{"compound": "columbite-type magnesium metavanadate", "space_group": "No. 60", "system": "vanadium on the Mg site", "method": "HSE06", "transition level above valence band (-1/-2) [eV]": 3.34, "transition level below conduction band (-1/-2) [eV]": 0.22}
{"compound": "ordered InSb0.75As0.25", "space_group": "No. 215", "system": "dilute solid solution of gallium", "method": "r2SCAN+rVV10", "remark": "it replaces In", "heat of solution at saturation [eV]": 0.22, "change of volume [Å³ per solute atom]": -13.0}
{"compound": "(10-10)-oriented alpha-diboron trioxide surface", "system": "terminated by BO (out of BO2), with BO, O, O, BO, B, BO2 and O beneath, from the bulk band edges", "method": "HSE06", "electron affinity [eV]": 1.49}
{"compound": "(001)-oriented P2 Pt5 surface", "space_group": "No. 15", "system": "Pt-terminated, with Pt and P beneath", "method": "r2SCAN", "tensile surface stress averaged over directions [N/m]": 0.6}